First-principles data

InGaZnO₄ in a low-density amorphous state at 4.75 g/cm³, In atom (bonded to 4 O; 3.24 Å from the defect) at interstitial H (charge +1; as a hydroxyl; nearest metals Zn at 2.5 Å, In at 2.6 Å, Zn at 2.6 Å, In at 2.8 Å and In at 3.0 Å)
functional: r²SCAN
remark: such values missed their lab check, which had only other elements; a learned potential made the glass
C_Q(¹¹⁵In): 333 MHz
electric field gradient asymmetry parameter: 0.26